First-principles data

## Ge4SSeTe2 in R-3m
PBEsol results
lowest optical phonon frequency at Γ (imaginary shown as negative): -94.80 1/cm

## B8 magnesium telluride, +1.5% shear strain between [1-100] and [11-20]
LDA results
lowest optical phonon frequency at Γ (imaginary shown as negative): 95.53 1/cm
mean electronic dielectric constant ε<sub>∞</sub>: 9.110
mean long-wavelength refractive index: 3.018